4H-SiC, erbium dopant on a carbon site, polytype 4H, C k-site, charge state +2, 1 unpaired e⁻, Er relaxed off-site, carrier scattering excluded, direction-averaged
functional: r2SCAN + T-matrix and Boltzmann transport
remark: this method missed its lab check on dopants that give free carriers; the defect's scattering is probably a little low; leaves out scattering by the defect's spin or reorientation; rough, as it's largely extrapolated to long waves
lattice part of the thermal conductivity at 300 K with 1 × 10²¹ defects per cm³: 25.1 W/mK